Simulation summary

* unpassivated (10-10) face of wurtzite ZnO, ordered monolayer of the carboxylic acid C7HF5O2 (R-COOH → RCOO* + H*, R = pentafluorophenyl, H* on a surface anion), 2.98 molecules per nm², 1 per cell: r2SCAN+rVV10 on rev-vdW-DF2 geometries (remark: this kind of calculation missed its lab check; such changes were mostly too negative) change in work function on coating (the step in the vacuum level, with no band bending) 0.10 eV
* bare Al(111), ordered monolayer of the thiol C11H24OS (R-SH → RS* + ½ H2, R = 11-hydroxyundecyl), 3.63 molecules per nm², 1 per cell: r2SCAN+rVV10 on rev-vdW-DF2 geometries (remark: this kind of calculation missed its lab check; such changes were mostly too negative; a thicker slab binds a little more weakly) change in work function on coating -1.36 eV
* adsorbate-free rutile-type SnO2(110), ordered monolayer of the carboxylic acid C9H18O2 (R-COOH → RCOO* + H*, R = octyl, H* on a surface anion), 3.11 molecules per nm², 2 per cell: rev-vdW-DF2 (remark: this kind of calculation missed its lab check; sensitive to the slab's thickness; such changes were mostly too negative) change in work function on coating (the step in the vacuum level, with no band bending) -1.77 eV
* bare Pt(111), ordered monolayer of the carboxylic acid C19H38O2 (R-COOH → RCOO* + ½ H2, R = octadecyl), 5 molecules per nm², 1 per cell: BEEF-vdW on rev-vdW-DF2 geometries (remark: this kind of calculation missed its lab check; such changes were mostly too negative) change in work function on coating -2.00 eV
* bare (1-102) surface of α-Al2O3, ordered monolayer of the amine C10H6F17N (R-NH2 → RNH2*, R = 1H,1H,2H,2H-perfluorodecyl), 3.08 molecules per nm², 3 per cell: BEEF-vdW on rev-vdW-DF2 geometries (remark: this kind of calculation missed its lab check; such changes were mostly too negative) change in work function on coating (the step in the vacuum level, with no band bending) -1.02 eV
* (110) face of bare tungsten, ordered monolayer of the carboxylic acid C13H26O2 (R-COOH → RCOO* + ½ H2, R = dodecyl), 4.72 molecules per nm², 1 per cell: optB88-vdW on rev-vdW-DF2 geometries (remark: this kind of calculation missed its lab check; such changes were mostly too negative; noisy by about 0.05 eV; a carboxylate has bent over, and binds through its carbon too) change in work function on coating -1.09 eV
* (111) face of bare nickel, ordered monolayer of the amine C6H7N (R-NH2 → RNH2*, R = phenyl), 4.81 molecules per nm², 2 per cell: rev-vdW-DF2 (remark: this kind of calculation missed its lab check; such changes were mostly too negative) change in work function on coating -2.72 eV
* 4H-SiC(0001), with one OH on each top Si atom, ordered monolayer of the aminosilane C11H19NSi (O-H* + R-SiMe2(NMe2) → O-SiMe2R* + HNMe2, R = benzyl), 3.05 molecules per nm², 2 per cell: rev-vdW-DF2 (remark: this kind of calculation missed its lab check; on the hexagonally stacked one of this polytype's two terraces; such changes were mostly too negative; the uncoated slab has two close forms, which differ in work function) change in work function on coating (the step in the vacuum level, with no band bending) -0.18 eV
* (-111) face of bare monoclinic ZrO2, ordered monolayer of the phosphonic acid C7H9O3P (R-PO(OH)2 → RPO3H* + H*, R = benzyl, H* on a surface anion), 2.25 molecules per nm², 1 per cell: rev-vdW-DF2 (remark: this kind of calculation missed its lab check; such changes were mostly too negative; protons moved, so the layer isn't quite the equation's product) change in work function on coating (the step in the vacuum level, with no band bending) -0.68 eV
* pristine (10-10) face of GaN, ordered monolayer of the carboxylic acid C12H22O2 (R-COOH → RCOO* + H*, R = undec-10-enyl, H* on a surface anion), 2.43 molecules per nm², 2 per cell: optB88-vdW on rev-vdW-DF2 geometries (remark: this kind of calculation missed its lab check; such changes were mostly too negative) change in work function on coating (the step in the vacuum level, with no band bending) -1.13 eV
* pristine (110) face of RuO2, ordered monolayer of the carboxylic acid C13H26O2 (R-COOH → RCOO* + H*, R = dodecyl, H* on a surface anion), 5.1 molecules per nm², 2 per cell: BEEF-vdW on rev-vdW-DF2 geometries (remark: this kind of calculation missed its lab check; r2SCAN+rVV10's magnetism here may be an artefact; such changes were mostly too negative; not every molecule is bonded to the surface; protons moved, so the layer isn't quite the equation's product; without spin, though the layer may be magnetic) change in work function on coating -1.20 eV
* (100) face of bare copper, ordered monolayer of the alkyne C8H6 (R-C≡CH → RCC* + ½ H2, R = phenyl), 3.94 molecules per nm², 2 per cell: r2SCAN+rVV10 on rev-vdW-DF2 geometries (remark: this kind of calculation missed its lab check; such changes were mostly too negative) change in work function on coating -1.37 eV
* clean β-Ga2O3(010), ordered monolayer of C6H6O (R-OH → RO* + H*, R = phenyl, H* on a surface anion), 4.37 molecules per nm², 3 per cell: r2SCAN+rVV10 on rev-vdW-DF2 geometries (remark: this kind of calculation missed its lab check; such changes were mostly too negative) change in work function on coating (the step in the vacuum level, with no band bending) -0.87 eV
* bare TiN(100), ordered monolayer of the phosphonic acid C11H25O4P (R-PO(OH)2 → RPO3H* + ½ H2, R = 11-hydroxyundecyl), 4.48 molecules per nm², 2 per cell: BEEF-vdW on rev-vdW-DF2 geometries (remark: this kind of calculation missed its lab check; such changes were mostly too negative) change in work function on coating 1.01 eV
* (111) face of bare gold, ordered monolayer of the thiol C11H22S (R-SH → RS* + ½ H2, R = undec-10-enyl), 4.58 molecules per nm², 1 per cell: r2SCAN+rVV10 on rev-vdW-DF2 geometries (remark: this kind of calculation missed its lab check; without the metal adatoms that real thiolates bind; such changes were mostly too negative; without the herringbone reconstruction) change in work function on coating -1.13 eV
* bare rutile GeO2(110), ordered monolayer of the sulfonic acid C10H5F17O3S (R-SO3H → RSO3* + H*, R = 1H,1H,2H,2H-perfluorodecyl, H* on a surface anion), 2.24 molecules per nm², 2 per cell: rev-vdW-DF2 (remark: this kind of calculation missed its lab check; sensitive to the slab's thickness; such changes were mostly too negative) change in work function on coating (the step in the vacuum level, with no band bending) -0.89 eV